According to HSE06 on r2SCAN geometries, a Ga atom (bonded to 4 O; 3.87 Å from the defect) at an O vacancy (charge 0; the missing O was bonded to 3 Ga; nearest metals Ga at 1.4 Å, Ga at 1.5 Å, Ga at 2.8 Å, Ga at 3.4 Å and Ga at 3.6 Å) in amorphous Ga-Zn oxide (Ga:Zn = 2:1) (remark: such values missed their lab check; a learned potential made the glass; includes a lasting rearrangement of the glass) has a quadrupole coupling C_Q of ⁷¹Ga of 16.1 MHz.